DFT results

- Y2ScZnO in P4/mmm: DFT-r2SCAN ΔE$_{f}$ -1.42 eV/atom
- AgCl$_{8}$Hg$_{2}$Rb$_{2}$ in C2/m, no. 12: r²SCAN+rVV10 ΔE$_{f}$ -1.28 eV/atom